{"compound": "wurtzite AlN", "space_group": "P63mc", "system": "C on N's site next to interstitial H, charge +1, spin 1/2, about Cs symmetry, nucleus: Al with 3 N at 1.87 to 1.88 Å and 1 C at 2.00 Å, 2.0 Å from the atom with the most spin", "method": "DD-PBE0 on HSE06 geometries", "²⁷Al quadrupolar coupling constant [MHz]": 7.57, "local spin population from Voronoi analysis [electrons]": -0.003}
{"compound": "alpha-Al2O3", "space_group": "R-3c", "system": "Ge on Al's site next to a vacancy of Al, charge -1, spin 1/2, about C1 symmetry, nucleus: Al with 6 O at 1.91 to 1.93 Å, part of the defect, 3.75 Å from the atom with the most spin", "method": "PBEsol on HSE06 geometries", "²⁷Al quadrupolar coupling constant [MHz]": 3.60, "local spin population from Voronoi analysis [electrons]": 0.000}